| formula | space group | theory | U–O nearest-neighbor distance [Å] | shortest Cm–O bond length [Å] |
|---|---|---|---|---|
| U$_{2}$CmO$_{6}$ | Cc | r2SCAN+U | 2.09 | 2.40 |